Simulation summary

Crystal & Space group & Case & Theory & Remark & Result & observed \\
\hline
Li4AsCl & R-3m & - & PET-OMat-S (machine-learned potential) & - & polycrystalline shear modulus in the Voigt-Reuss-Hill approximation 13.11 GPa; Hill-averaged Young's modulus 32.01 GPa; elastic modulus C$_{11}$ 54.09 GPa; elastic modulus C$_{12}$ 13.41 GPa; elastic modulus C$_{13}$ 3.57 GPa; elastic modulus C$_{33}$ 31.68 GPa & - \\
tetragonal Pb$_{3}$CGe$_{2}$ & I$\bar{4}$m2 & - & PET-OMat-S (machine-learned potential) & - & polycrystalline shear modulus in the Voigt-Reuss-Hill approximation 18.26 GPa; Hill-averaged Young's modulus 48.53 GPa; elastic modulus C$_{11}$ 67.28 GPa; elastic modulus C$_{12}$ 35.56 GPa; elastic modulus C$_{13}$ 39.47 GPa; elastic modulus C$_{33}$ 61.28 GPa & - \\
trigonal HfNbCrN$_{3}$ & P3m1 & +2% uniaxial deformation along [0001], cell otherwise fixed & DFT-PBE & - & magnetization M 0.40 μB/atom & - \\
ZnTe & P6222 & - & CHGNet 0.3.0+D3(BJ) (machine-learned potential) & - & bulk modulus B$_{0}$ 60 GPa & ZnTe (F-43m): bulk modulus = 50.9 GPa \\
trigonal ScB$_{2}$N$_{3}$ & P3m1 & - & DFT-HSE06 & - & computed lowest direct bandgap 2.527 eV & - \\
orthorhombic TiTa & Cmmm & +2.4% uniaxial deformation along [100], cell otherwise fixed & CHGNet 0.3.0 (machine-learned potential) & without LO-TO splitting & maximum zone-center phonon frequency (no LO-TO splitting) 132 cm-1 & - \\
Cr6GaBi & P-6m2 & - & SevenNet-0 (machine-learned potential) & - & mean atomic volume 13.7 Å³/atom & - \\
orthorhombic V$_{3}$Fe$_{2}$Ir & Pmma & - & DFT-PBE & - & lattice constant a 12.40 angstrom; unit-cell edge length b 2.812 angstrom; lattice constant c 4.305 angstrom & - \\
cubic Sc$_{6}$MgCdC$_{2}$ & Fm$\bar{3}$m & ε$_{biax}$ = +1.5% in the (001) plane & DFT-PBEsol & - & crystallographic density D$_{x}$ 3.762 g/cm^3; average nearest-neighbor distance 2.459 angstrom; minimum first-shell distance around C 2.238 angstrom; largest C–ligand distance in the first coordination shell 2.304 angstrom; strain component in the direction normal to (001) -1.423 % & - \\
tetragonal Ba$_{3}$ZrTi$_{2}$O$_{9}$ & P4mm & (001) plane strained biaxially by -3.6%, remaining dimensions unchanged & DFT-PBEsol & - & average nearest-neighbor distance 2.096 angstrom; minimum first-shell distance around Ba 2.723 angstrom; largest Ba–ligand distance in the first coordination shell 3.043 angstrom & - \\
monoclinic Pt$_{2}$Ir$_{2}$SiGe$_{3}$ & Pm & in the Pt$_{2}$Ni$_{2}$SiGe$_{3}$ lattice & DFT (LDA) & - & DOS near E$_{F}$ (about ±0.2 eV) 0.148 states/eV per atom & - \\
hexagonal TiMoN$_{2}$ & P$\bar{6}$ & - & DFT (LDA) & - & computed energy band gap 0.00 eV & - \\